H_i defect in amorphous Ga-Zn oxide, cation ratio Ga:Zn = 5:1, mean over samples | DD-PBE0 + transition-state theory with r2SCAN prefactors (remark: a learned potential made the glass; the activation energy is too high, to judge by measurements) | log₁₀ D_eff (cm² s⁻¹) at 100 °C, accounting for trapping in charge state -1, with the Fermi level at the conduction-band minimum -29.2 | log₁₀ D_eff (cm² s⁻¹) at 200 °C, accounting for trapping in charge state -1, with the Fermi level at the conduction-band minimum -23.2 | log₁₀ D_eff (cm² s⁻¹) at 300 °C, accounting for trapping in charge state -1, with the Fermi level at the conduction-band minimum -19.3 | log₁₀ D_eff (cm² s⁻¹) at 400 °C, accounting for trapping in charge state -1, with the Fermi level at the conduction-band minimum -16.6
H interstitial in amorphous In-Ga-Zn-O (In:Ga:Zn = 1:3:6), sample #6, 154 atoms | HSE06 (relaxed in HSE06) + transition-state theory with r2SCAN prefactors (remark: a learned potential made the glass; the activation energy is too high, to judge by measurements) | log₁₀ D_eff (cm² s⁻¹) at 100 °C, accounting for trapping in charge state -1, with the Fermi level at the conduction-band minimum -14.1 | log₁₀ D_eff (cm² s⁻¹) at 200 °C, accounting for trapping in charge state -1, with the Fermi level at the conduction-band minimum -11.4 | log₁₀ D_eff (cm² s⁻¹) at 300 °C, accounting for trapping in charge state -1, with the Fermi level at the conduction-band minimum -9.7 | log₁₀ D_eff (cm² s⁻¹) at 400 °C, accounting for trapping in charge state -1, with the Fermi level at the conduction-band minimum -8.5
a-Ga2O3 with interstitial H, sample #7, 180 atoms | DD-PBE0 + transition-state theory with r2SCAN prefactors (remark: a learned potential made the glass; the activation energy is too high, to judge by measurements) | log₁₀ D_eff (cm² s⁻¹) at 100 °C, accounting for trapping in charge state -1, with the Fermi level at the conduction-band minimum -35.9 | log₁₀ D_eff (cm² s⁻¹) at 200 °C, accounting for trapping in charge state -1, with the Fermi level at the conduction-band minimum -28.6 | log₁₀ D_eff (cm² s⁻¹) at 300 °C, accounting for trapping in charge state -1, with the Fermi level at the conduction-band minimum -23.8 | log₁₀ D_eff (cm² s⁻¹) at 400 °C, accounting for trapping in charge state -1, with the Fermi level at the conduction-band minimum -20.3
H_i defect in amorphous In-Zn oxide, cation ratio In:Zn = 1:1, sample #1, 162 atoms | HSE06 + transition-state theory with r2SCAN prefactors (remark: a learned potential made the glass; the activation energy is too high, to judge by measurements) | common logarithm of the defect's diffusion coefficient in cm² s⁻¹, charge state +1, 100 °C -16.2 | common logarithm of the defect's diffusion coefficient in cm² s⁻¹, charge state +1, 200 °C -13.1 | common logarithm of the defect's diffusion coefficient in cm² s⁻¹, charge state +1, 300 °C -11.1 | common logarithm of the defect's diffusion coefficient in cm² s⁻¹, charge state +1, 400 °C -9.8
O-vacancy defect in a-In-Ga-Zn-O of metal composition In:Ga:Zn = 3:1:1 (atomic), sample #4, 168 atoms | HSE06 + transition-state theory with r2SCAN prefactors (remark: a learned potential made the glass; not checked against measurements; the highest saddle's energy is only estimated) | log₁₀ D_eff (cm² s⁻¹) at 100 °C, accounting for trapping in charge state 0, with the Fermi level at the conduction-band minimum -17.9 | log₁₀ D_eff (cm² s⁻¹) at 200 °C, accounting for trapping in charge state 0, with the Fermi level at the conduction-band minimum -14.4 | log₁₀ D_eff (cm² s⁻¹) at 300 °C, accounting for trapping in charge state 0, with the Fermi level at the conduction-band minimum -12.2 | log₁₀ D_eff (cm² s⁻¹) at 400 °C, accounting for trapping in charge state 0, with the Fermi level at the conduction-band minimum -10.7
V_O in a-In-Ga-O (In:Ga = 1:1), sample #3, 180 atoms | HSE06 + transition-state theory with r2SCAN prefactors (remark: a learned potential made the glass; not checked against measurements; the highest saddle's energy is only estimated; corrected for the glass's own relaxation) | common logarithm of the defect's diffusion coefficient in cm² s⁻¹, charge state +2, 100 °C -24.5 | common logarithm of the defect's diffusion coefficient in cm² s⁻¹, charge state +2, 200 °C -19.7 | common logarithm of the defect's diffusion coefficient in cm² s⁻¹, charge state +2, 300 °C -16.6 | common logarithm of the defect's diffusion coefficient in cm² s⁻¹, charge state +2, 400 °C -14.4
V_O in a-In-Ga-O (In:Ga = 3:1), mean over samples | DD-PBE0 + transition-state theory with r2SCAN prefactors (remark: a learned potential made the glass; not checked against measurements) | log₁₀ D_eff (cm² s⁻¹) at 100 °C, accounting for trapping in charge state 0, with the Fermi level at the conduction-band minimum -20.6 | log₁₀ D_eff (cm² s⁻¹) at 200 °C, accounting for trapping in charge state 0, with the Fermi level at the conduction-band minimum -16.5 | log₁₀ D_eff (cm² s⁻¹) at 300 °C, accounting for trapping in charge state 0, with the Fermi level at the conduction-band minimum -13.9 | log₁₀ D_eff (cm² s⁻¹) at 400 °C, accounting for trapping in charge state 0, with the Fermi level at the conduction-band minimum -12.0
O-vacancy defect in a-In-Ga-Zn-O of metal composition In:Ga:Zn = 2:3:1 (atomic), sample #7, 174 atoms | HISS + transition-state theory with r2SCAN prefactors (remark: a learned potential made the glass; not checked against measurements; a lower path may be missing) | common logarithm of the defect's diffusion coefficient in cm² s⁻¹, charge state +2, 100 °C -23.7 | common logarithm of the defect's diffusion coefficient in cm² s⁻¹, charge state +2, 200 °C -19.0 | common logarithm of the defect's diffusion coefficient in cm² s⁻¹, charge state +2, 300 °C -16.0 | common logarithm of the defect's diffusion coefficient in cm² s⁻¹, charge state +2, 400 °C -13.8